Simulation summary

Compound  System  Theory  Remark  Result
bare TiN(100) slab  reaction [C4H9O3P]H* + MoF6 → [C4H9O3P]MoF5* + HF at a full inhibitor layer of butylphosphonic acid (bound by BuPO3H2 → PC4H10O3* + ½ H2; 5.6 per nm²), less one molecule per cell,, 1.78 nm² periodic slab, gas held at 10 Pa  transition-state theory on optB88-vdW//r2SCAN+rVV10  not checked against measurements; from a constrained structure, not a true saddle; the top may be a constrained point on the way into the layer; with estimated vibrations  log10 of the reaction probability per collision (400 °C) 0.0
gas-phase oxidative addition Rh(C2H4)(acac) + CH3CH2I → Rh(C2H4)(C2H5)(acac)I  acac: acetylacetonate  transition-state theory with Eckart tunneling on ωB97M-V//ωB97X-D3(BJ)  this method missed its lab check on rates; overstated, as the saddle lies below the reactants; may be far slower at low pressure; backside and radical paths weren't searched  log10 of the reaction probability per collision (100 °C, high-pressure limit) -3.9; log10 of the reaction probability per collision (200 °C, high-pressure limit) -4.4; log10 of the reaction probability per collision (300 °C, high-pressure limit) -4.7; log10 of the reaction probability per collision (400 °C, high-pressure limit) -4.9
amorphous HfO2 with 6.7 OH per nm²  reaction O-H* + BCl3 → O-BCl2* + HCl, 1.19 nm² cell, gas at 10 Pa  transition-state theory on ωB97M-V//r2SCAN+rVV10  r2SCAN+rVV10 missed its lab check on sticking probabilities; one patch of a glass that a learned potential made; the products lie above the transition state; the saddle covers only an earlier part of the step; with estimated vibrations  log10 of the reaction probability per collision (250 °C) 0.0
amorphous Al2O3 with 7.2×10¹⁴ OH/cm²  reaction MoF6 → MoF5* + F* at a full inhibitor layer of bis(dimethylamino)dimethylsilane (bound by SiMe2(NMe2)2 + H* → SiC4H12N* + C2H7N; 1.8 per nm²), 1.11 nm² periodic slab, gas held at 10 Pa  transition-state theory on HSE06-D3(BJ)//r2SCAN+rVV10  not checked against measurements; from a constrained structure, not a true saddle; its electronic state is in doubt; one patch of a glass that a learned potential made; other bonds change too; the slab has a lower form; the top may be a constrained point on the way into the layer; with estimated vibrations  log10 of the reaction probability per collision (400 °C) -3.5
the gas-phase protolysis Si(CH3)3(N(CH3)2) + HCOOH → Si(CH3)3(OCHO) + HN(CH3)2  -  transition-state theory with Eckart tunneling on ωB97M-V//ωB97X-D3(BJ)  this method missed its lab check on rates; overstated, as the saddle lies below the reactants  log10 of the reaction probability per collision (100 °C, high-pressure limit) -8.1; log10 of the reaction probability per collision (200 °C, high-pressure limit) -7.8; log10 of the reaction probability per collision (300 °C, high-pressure limit) -7.6; log10 of the reaction probability per collision (400 °C, high-pressure limit) -7.4
the gas-phase protolysis Zn(CH3)2 + CH3OH → Zn(CH3O)(CH3) + CH4  -  transition-state theory with Eckart tunneling on ωB97M-V//ωB97X-D3(BJ)  this method missed its lab check on rates  log10 of the reaction probability per collision (100 °C, high-pressure limit) -12.9; log10 of the reaction probability per collision (200 °C, high-pressure limit) -11.1; log10 of the reaction probability per collision (300 °C, high-pressure limit) -9.9; log10 of the reaction probability per collision (400 °C, high-pressure limit) -9.0
gas-phase reaction MoOF4 + SiF(OSiH3)3 → Mo(OSi(OSiH3)3)F5  second reactant: a molecular model of a fluoride; surface modeled: silica  transition-state theory with Eckart tunneling on ωB97M-V//ωB97X-D3(BJ) (ωB97X-V for some structures)  not checked against measurements  log10 of the reaction probability per collision (100 °C, high-pressure limit) -23.4; log10 of the reaction probability per collision (200 °C, high-pressure limit) -19.8; log10 of the reaction probability per collision (300 °C, high-pressure limit) -17.5; log10 of the reaction probability per collision (400 °C, high-pressure limit) -15.8
gas-phase abstraction Ni(tmeda)Cl2 + H → Ni(tmeda)Cl + HCl  tmeda: tetramethylethylenediamine  transition-state theory with Eckart tunneling on ωB97M-V//ωB97X-D3(BJ)  not checked against measurements; in ωB97M-V at 300 °C it's limited by collisions, so only an upper bound; overstated, as the saddle lies below the reactants  log10 of the reaction probability per collision (100 °C, high-pressure limit) 0.0; log10 of the reaction probability per collision (200 °C, high-pressure limit) 0.0; log10 of the reaction probability per collision (300 °C, high-pressure limit) 0.0; log10 of the reaction probability per collision (400 °C, high-pressure limit) 0.0
AlN(0001) with θ(NH2) = 0.75 and θ(NH3) = 0.25 per top-layer Al atom  reaction N-H* + MoO2Cl2 → N-MoO2Cl* + HCl, 1.00 nm² periodic slab, gas held at 10 Pa  transition-state theory on r2SCAN+rVV10  this method missed its lab check on sticking probabilities; a higher saddle may lie on the way; a lower path may exist; other bonds change too; the polar slab has an unscreened field; the saddle may be that of another motion  log10 of the reaction probability per collision (250 °C) -5.4
pristine Pt(111)  reaction MoOCl4 → MoOCl3* + Cl*, 1.07 nm² periodic slab, gas held at 10 Pa  transition-state theory on rev-vdW-DF2//r2SCAN+rVV10  this method missed its lab check on sticking probabilities; an upper limit; its electronic state is in doubt; no saddle was found  log10 of the reaction probability per collision (250 °C) 0.0
amorphous Ta2O5 with 4.7 OH per nm²  reaction O-H* + Ru(EtCp)2 → O-Ru(EtCp)* + EtCpH (Ru(EtCp)2 = bis(ethylcyclopentadienyl)ruthenium) at a full inhibitor layer of butanethiol (bound by BuSH + OH* → C4H9S* + H2O; 3.1 per nm²), less one molecule per cell,, 1.27 nm² cell, gas at 10 Pa  transition-state theory on HSE06-D3(BJ)//r2SCAN+rVV10  not checked against measurements; no saddle was found; one patch of a glass that a learned potential made; the products lie above the transition state; the slab has a lower form; with estimated vibrations  log10 of the reaction probability per collision (250 °C) -8.8
amorphous SiO2 with 4.1 OH per nm²  reaction [C4H9O3P]H* + MoO2Cl2 → [C4H9O3P]MoO2Cl* + HCl at a full inhibitor layer of butylphosphonic acid (bound by BuPO3H2 + OH* → PC4H10O3* + H2O; 3.4 per nm²), less one molecule per cell,, 1.45 nm² cell, gas at 10 Pa  transition-state theory on optB88-vdW//r2SCAN+rVV10  not checked against measurements; one patch of a glass that a learned potential made; the slab has a lower form; with estimated vibrations  log10 of the reaction probability per collision (400 °C) -0.3
gas-phase reaction MoO2Br2 + SiH(OSiH3)3 → MoH(O)(OSi(OSiH3)3)Br2  second reactant: a molecular model of a hydride; surface modeled: silica  transition-state theory with Eckart tunneling on ωB97M-V//ωB97X-D3(BJ)  not checked against measurements  log10 of the reaction probability per collision (100 °C, high-pressure limit) -16.5; log10 of the reaction probability per collision (200 °C, high-pressure limit) -14.5; log10 of the reaction probability per collision (300 °C, high-pressure limit) -13.2; log10 of the reaction probability per collision (400 °C, high-pressure limit) -12.2
pristine W(110)  reaction HfCp(NMe2)3 → C11H22HfN3* + H* (by C-H scission; HfCp(NMe2)3 = (cyclopentadienyl)tris(dimethylamido)hafnium) at a full inhibitor layer of CF3COOH (bound by CF3COOH → C2OF3* + O* + ½ H2; 3.4 per nm²), 1.48 nm² periodic slab, gas held at 10 Pa  transition-state theory on rev-vdW-DF2//r2SCAN+rVV10  not checked against measurements; with estimated vibrations  log10 of the reaction probability per collision (250 °C) 0.0
pristine Cu(111)  reaction SiH3(nBu) → SiH2(nBu)* + H* (SiH3(nBu) = butylsilane), 0.88 nm² periodic slab, gas held at 10 Pa  transition-state theory on rev-vdW-DF2//r2SCAN+rVV10  this method missed its lab check on sticking probabilities; no saddle was found  log10 of the reaction probability per collision (250 °C) 0.0
hydroxylated monoclinic ZrO2(-111) with 4.5 bridging OH nm⁻²  reaction O-H* + MoO2Cl2 → O-MoO2Cl* + HCl at a full inhibitor layer of (dimethylamino)trimethylsilane (bound by SiMe3(NMe2) + H* → SiC3H9* + C2H7N; 3.0 per nm²), less one molecule per cell,, 1.33 nm² periodic slab, gas held at 10 Pa  transition-state theory on ωB97M-V//r2SCAN+rVV10  not checked against measurements; from a constrained structure, not a true saddle; the products lie above the transition state; with estimated vibrations  log10 of the reaction probability per collision (400 °C) 0.0
gas-phase protolysis MoH2Cp2 + HCOOH → MoH(HCOO)Cp2 + H2  -  transition-state theory with Eckart tunneling on ωB97M-V//ωB97X-D3(BJ)  this method missed its lab check on rates  log10 of the reaction probability per collision (100 °C, high-pressure limit) -23.8; log10 of the reaction probability per collision (200 °C, high-pressure limit) -19.8; log10 of the reaction probability per collision (300 °C, high-pressure limit) -17.1; log10 of the reaction probability per collision (400 °C, high-pressure limit) -15.2
gas-phase protolysis Mo(CH2CHCH2)Cp(CO)2 + CH3OH → Mo(CH3O)Cp(CO)2 + CH3CHCH2  -  transition-state theory with Eckart tunneling on ωB97M-V//ωB97X-D3(BJ)  this method missed its lab check on rates; part of the path wasn't followed, so the barrier may be higher  log10 of the reaction probability per collision (100 °C, high-pressure limit) -18.1; log10 of the reaction probability per collision (200 °C, high-pressure limit) -15.5; log10 of the reaction probability per collision (300 °C, high-pressure limit) -13.7; log10 of the reaction probability per collision (400 °C, high-pressure limit) -12.4
pristine Mo(110)  reaction MoCl5 → MoCl4* + Cl* at a full inhibitor layer of benzenethiol (bound by PhSH → C6H5* + S* + ½ H2; 2.0 per nm²), 1.54 nm² periodic slab, gas held at 10 Pa  transition-state theory on rev-vdW-DF2//r2SCAN+rVV10  not checked against measurements; an upper limit; the inhibitors move aside, over an unknown barrier; with estimated vibrations  log10 of the reaction probability per collision (400 °C) 0.0
gas-phase oxidative addition Pt(acac)2 + SiH4 → PtH(SiH3)(acac)2  acac: acetylacetonate  transition-state theory with Eckart tunneling on ωB97M-V//ωB97X-D3(BJ)  this method missed its lab check on rates; may be far slower at low pressure  log10 of the reaction probability per collision (100 °C, high-pressure limit) -18.3; log10 of the reaction probability per collision (200 °C, high-pressure limit) -15.0; log10 of the reaction probability per collision (300 °C, high-pressure limit) -12.9; log10 of the reaction probability per collision (400 °C, high-pressure limit) -11.4
gas-phase reaction Zr(N(CH3)2)4 + cyclo[OSiH2OSiH2] → Zr(OSiH2OSiH2N(CH3)2)(N(CH3)2)3  second reactant: a molecular model of a siloxane ring of two Si; surface modeled: silica  transition-state theory with Eckart tunneling on ωB97M-V//ωB97X-D3(BJ)  not checked against measurements; in ωB97M-V at 300 °C it's limited by collisions, so only an upper bound; overstated, as the saddle lies below the reactants  log10 of the reaction probability per collision (100 °C, high-pressure limit) 0.0; log10 of the reaction probability per collision (200 °C, high-pressure limit) 0.0; log10 of the reaction probability per collision (300 °C, high-pressure limit) 0.0; log10 of the reaction probability per collision (400 °C, high-pressure limit) 0.0
Co(TMEDA)Cl2 + Si2H6 → CoH(TMEDA)Cl + SiH3SiH2Cl (ligand exchange, gas phase)  tmeda: tetramethylethylenediamine  transition-state theory with Eckart tunneling on ωB97M-V//ωB97X-D3(BJ)  not checked against measurements  log10 of the reaction probability per collision (100 °C, high-pressure limit) -19.5; log10 of the reaction probability per collision (200 °C, high-pressure limit) -16.6; log10 of the reaction probability per collision (300 °C, high-pressure limit) -14.7; log10 of the reaction probability per collision (400 °C, high-pressure limit) -13.4
gas-phase reaction Hf(CH3O)3Cp + Si(OH)(NH2)3 → Hf(OSi(NH2)3)(CH3O)3 + CpH  second reactant: a molecular model of a silanol on nitride; surface modeled: silicon nitride  transition-state theory with Eckart tunneling on ωB97M-V//ωB97X-D3(BJ)  not checked against measurements; another of the model's groups binds in the highest saddle, which may lie too low  log10 of the reaction probability per collision (100 °C, high-pressure limit) -9.2; log10 of the reaction probability per collision (200 °C, high-pressure limit) -9.0; log10 of the reaction probability per collision (300 °C, high-pressure limit) -8.8; log10 of the reaction probability per collision (400 °C, high-pressure limit) -8.6
β-Si3N4(0001) with 6.0 OH and 6.0 NH per nm²  reaction O-H* + Hf(NEtMe)4 → O-Hf(NEtMe)3* + HNEtMe (Hf(NEtMe)4 = tetrakis(ethylmethylamido)hafnium), 1.50 nm² cell, gas at 10 Pa  transition-state theory on rev-vdW-DF2//r2SCAN+rVV10  this method missed its lab check on sticking probabilities; an upper limit; no saddle was found; the slab has a lower form  log10 of the reaction probability per collision (250 °C) 0.0
gas-phase protolysis Ru(EtCp)(dmpd) + HCOOH → Ru(EtCp)(HCOO) + Hdmpd  Hdmpd: 2,4-dimethyl-1,3-pentadiene, dmpd: 2,4-dimethylpentadienyl  transition-state theory with Eckart tunneling on ωB97M-V//ωB97X-D3(BJ)  this method missed its lab check on rates; part of the path wasn't followed, so the barrier may be higher  log10 of the reaction probability per collision (100 °C, high-pressure limit) -15.4; log10 of the reaction probability per collision (200 °C, high-pressure limit) -13.4; log10 of the reaction probability per collision (300 °C, high-pressure limit) -12.1; log10 of the reaction probability per collision (400 °C, high-pressure limit) -11.1
gas-phase reaction Ru(C2H5)Cp(CO)2 + cyclo[NHSiH2NHSiH2] → Ru(cyclo[NSiH2NHSiH2])Cp(CO)2 + C2H6  second reactant: a molecular model of a silazane ring of two Si; surface modeled: silicon nitride  transition-state theory with Eckart tunneling on ωB97M-V//ωB97X-D3(BJ)  not checked against measurements; a structure keeps a stray imaginary mode  log10 of the reaction probability per collision (100 °C, high-pressure limit) -36.9; log10 of the reaction probability per collision (200 °C, high-pressure limit) -30.5; log10 of the reaction probability per collision (300 °C, high-pressure limit) -26.2; log10 of the reaction probability per collision (400 °C, high-pressure limit) -23.1
native-oxide model for ruthenium consisting of a disordered RuO2 layer on Ru(0001) with 3.8 OH per square nanometre  reaction Ru(tmm)(CO)3 → Ru(tmm)(CO)2* + CO (Ru(tmm)(CO)3 = tricarbonyl(trimethylenemethane)ruthenium), 1.57 nm² periodic slab, gas held at 10 Pa  transition-state theory on r2SCAN+rVV10  this method missed its lab check on sticking probabilities; one patch of a glass that a learned potential made; other bonds change too; with estimated vibrations  log10 of the reaction probability per collision (250 °C) -8.7
the gas-phase oxidative addition Pt(CH3)2(cod) + CH3OH → PtH(CH3O)(CH3)2(cod)  cod: 1,5-cyclooctadiene  transition-state theory with Eckart tunneling on ωB97M-V//ωB97X-D3(BJ)  this method missed its lab check on rates; part of the path wasn't followed, so the barrier may be higher; may be far slower at low pressure  log10 of the reaction probability per collision (100 °C, high-pressure limit) -31.1; log10 of the reaction probability per collision (200 °C, high-pressure limit) -25.6; log10 of the reaction probability per collision (300 °C, high-pressure limit) -21.9; log10 of the reaction probability per collision (400 °C, high-pressure limit) -19.4
ligand redistribution RhF6(g) + AlCl3(g) → RhClF5(g) + AlCl2F(g)  -  transition-state theory with Eckart tunneling on ωB97M-V//ωB97X-D3(BJ)  not checked against measurements; in ωB97M-V at 300 °C it's limited by collisions, so only an upper bound; a lower saddle may exist; overstated, as the saddle lies below the reactants; the pair may be trapped as a complex  log10 of the reaction probability per collision (100 °C, high-pressure limit) 0.0; log10 of the reaction probability per collision (200 °C, high-pressure limit) 0.0; log10 of the reaction probability per collision (300 °C, high-pressure limit) 0.0; log10 of the reaction probability per collision (400 °C, high-pressure limit) 0.0
the gas-phase ligand exchange VOCl3 + Zn(C2H5)2 → VO(C2H5)Cl2 + Zn(C2H5)Cl  -  transition-state theory with Eckart tunneling on ωB97M-V//ωB97X-D3(BJ)  not checked against measurements  log10 of the reaction probability per collision (100 °C, high-pressure limit) -8.4; log10 of the reaction probability per collision (200 °C, high-pressure limit) -7.9; log10 of the reaction probability per collision (300 °C, high-pressure limit) -7.6; log10 of the reaction probability per collision (400 °C, high-pressure limit) -7.4
gas-phase oxidative addition MoCp2 + CH3OH → MoH(CH3O)Cp2  -  transition-state theory with Eckart tunneling on ωB97M-V//ωB97X-D3(BJ)  this method missed its lab check on rates; needs a change of spin, so may be far slower; may be far slower at low pressure  log10 of the reaction probability per collision (100 °C, singlet path, high-pressure limit) -14.1; log10 of the reaction probability per collision (200 °C, singlet path, high-pressure limit) -12.5; log10 of the reaction probability per collision (300 °C, singlet path, high-pressure limit) -11.3; log10 of the reaction probability per collision (400 °C, singlet path, high-pressure limit) -10.5
gas-phase reaction CH3CH2SH + Si(OCH3)(OSiH3)3 → CH3OH + Si(OSiH3)3(SCH2CH3)  second reactant: a molecular model of a methoxy group; surface modeled: silica  transition-state theory with Eckart tunneling on ωB97M-V//ωB97X-D3(BJ)  not checked against measurements  log10 of the reaction probability per collision (100 °C, high-pressure limit) -25.3; log10 of the reaction probability per collision (200 °C, high-pressure limit) -21.6; log10 of the reaction probability per collision (300 °C, high-pressure limit) -19.1; log10 of the reaction probability per collision (400 °C, high-pressure limit) -17.4